{"compound": "an O vacancy near the interface of amorphous SiO2 on amorphous InGaZnO4", "system": "0.7 Å into the amorphous InGaZnO4 from interface 2", "method": "r²SCAN", "remark": "one site in one model; one charge is only metastable; includes a wider rearrangement of the stack; the same calculation in HSE06 missed its lab check", "transition level above valence band of amorphous InGaZnO4 (0/-2) [eV]": 3.25, "transition level above valence band of amorphous InGaZnO4 (-1/-2) [eV]": 3.03}
{"compound": "O interstitial near the amorphous Al2O3/amorphous InGaZnO4 interface", "system": "1.5 Å into the amorphous InGaZnO4 from interface 2, bonded to 1 In + 2 O at charge +2, bonded to 1 Al + 1 Ga + 1 In + 1 Zn at charge -2", "method": "HISS", "remark": "one site in one model; a metastable level in HSE06; includes a wider rearrangement of the stack; not converged with the cell's size; its depth differs with its charge; the same calculation in HSE06 missed its lab check", "transition level above valence band of amorphous InGaZnO4 (-1/-2) [eV]": 1.52}